{"formula": "WTaSe2Te2", "sg": "P-6m2, No. 187", "case": "under uniaxial strain of +1.6% in the [1-100] direction", "xc": "r2SCAN meta-GGA", "density of states within about 0.2 eV of the Fermi level [states/eV per atom]": 0.505}